The $\mathrm{V_{O}}$ defect in monoclinic ZrO$_{2}$ (P2$_{1}$/c) (charge -1, spin 1/2, on the O site with 4 Zr at a mean 2.21 Å, about C1 symmetry, nucleus: Zr with 6 O at 2.03 to 2.32 Å, 3.31 Å from the atom with the most spin) was studied in DD-PBE0 on HSE06 geometries (remark: not checked against measurements; the sign means little, as η is near 1), where its ⁹¹Zr quadrupole coupling constant C$_{Q}$ equals -23.6 MHz.
Within PBEsol on HSE06 geometries, the $\mathrm{Al_{Zr}}$ defect in monoclinic ordered Hf$_{0.5}$Zr$_{0.5}$O$_{2}$ (Pc) (polar orthorhombic phase, Hf and Zr in alternate (001) planes, charge +1, spin 1, about C1 symmetry, nucleus: Zr with 7 O at 2.00 to 2.51 Å, 2.51 Å from the atom with the most spin) (remark: a lower, rearranged state exists) is found to have a ⁹¹Zr quadrupole coupling constant C$_{Q}$ of -35.4 MHz and a net spin within the atom's Voronoi cell of -0.007 electrons.